Simulation summary

- trigonal PdPtSb2 in P-3m1: HSE mean density of states in a window of roughly ±0.2 eV centred on EF 0.388 states/eV per atom, avg. Fermi velocity vF 8.626 10⁵ m/s
- tetragonal HfTiPdCu (110) in P4mm, 6.8 Å thick film: MGGAC mean density of states in a window of roughly ±0.2 eV centred on EF 0.754 states/eV per atom
- rhombohedral CaTaN2 (10-10) in R-3m, 5.4 Å thick film: r2SCAN+SOC mean density of states in a window of roughly ±0.2 eV centred on EF 0.330 states/eV per atom
- PtNi2Cu3 in P-6m2: GGA-PBEsol mean density of states in a window of roughly ±0.2 eV centred on EF 0.784 states/eV per atom, isotropic shear modulus μ (Hill approximation) 79.12 GPa, Hill-averaged Young's modulus 210.5 GPa, elastic modulus C11 358.8 GPa, elastic modulus C12 164.4 GPa, elastic modulus C13 119.7 GPa
- tetragonal Mg5Zn4 (100) in I4/mmm, 8.7 Å thick film: GGA-PBEsol (remark: doubtful) mean density of states in a window of roughly ±0.2 eV centred on EF 0.480 states/eV per atom
- trigonal SrHfB2C2 (11-20) in P-3m1, 5.9 Å thick film: GGA-PBEsol mean density of states in a window of roughly ±0.2 eV centred on EF 0.382 states/eV per atom
- hexagonal LaRuZn in P-62m: GGA-PBEsol mean density of states in a window of roughly ±0.2 eV centred on EF 0.607 states/eV per atom
- cubic V2Al3 (001) in P4132, 10.0 Å thick film: r2SCAN+D3(BJ)-ATM mean density of states in a window of roughly ±0.2 eV centred on EF 0.680 states/eV per atom
- tetragonal Zr2Ge (101) in I4/mcm, 10.4 Å thick film: MS-B86bl mean density of states in a window of roughly ±0.2 eV centred on EF 0.757 states/eV per atom
- InAuAs2 in C2/m: rMS-RPBEl mean density of states in a window of roughly ±0.2 eV centred on EF 0.234 states/eV per atom, avg. Fermi velocity vF 9.179 10⁵ m/s
- cubic Ti6Al2C in Fm-3m: HSE mean density of states in a window of roughly ±0.2 eV centred on EF 0.775 states/eV per atom, DOS spin polarization near EF -54.95 %, maximum site-projected spin moment 0.234 μ_B
- tetragonal NaFeP in P4/nmm: HSEsol mean density of states in a window of roughly ±0.2 eV centred on EF 0.233 states/eV per atom